Computed values

RhGa5 [I4/mcm], (110) surface | RPBE | DFT (RPBE) adsorption energy for H*: 0.02 eV
Ta3O8 [Pmma] | r2SCAN (remark: the magnetic order is undecided) | maximum local moment m_max: 0.22 μB | magnetization: 0.08 T | absolute value of the spin polarization at E_F: 87 % | FM stabilisation energy against the most favourable competing order: 2 meV per magnetic atom